First-principles data

We ran r2SCAN+SOC on C3H9Br2N (P21/c) and found that its spin splitting of the valence band is 0.00 meV, its α (VB spin splitting) is 0.00 eV Å, its conduction-band spin splitting is 0.00 meV and its CB spin-splitting coefficient α is 0.00 eV Å.